First-principles data

According to r2SCAN meta-GGA, the boron-containing Σ = 3 (112)[11̄0] symmetrical tilt boundary in face-centred cubic Rh (solute coverage 1.41 atoms/nm²) (remark: this method missed its lab check) has an energy change on moving the solute from its most stable bulk Rh site to the most stable segregation site (negative if bound) of -1.08 eV.